- ZrNi₂Pt in I4̄m2, no. 119: r2SCAN average Bader volume of Zr 11.9 Å3, average Bader volume of Ni 12.6 Å3, average Bader volume of Pt 19.6 Å3
- Zr₃S₄ in Cmmm, no. 65: r2SCAN L* 79, CIELAB red-green coordinate a* -1, CIE 1976 b* coordinate 46, C* value in CIELAB color space 46
- V2P4S13 in P-1: r2SCAN+rVV10 bulk elastic modulus 18 GPa
- VCr₂Mn in Immm, no. 71: r2SCAN V/N 13.2 A^3/atom